Calculated properties

crystal & space group & system & functional & remark & surface energy γ [J m⁻²] \\
\hline
LuF$_3$ & P$\bar{3}$m1 & (11$\bar{2}$0) facet, d$_{slab}$ = 3.9 Å & PW91 & doubtful: it includes the strain energy of another functional's geometry & 0.24 \\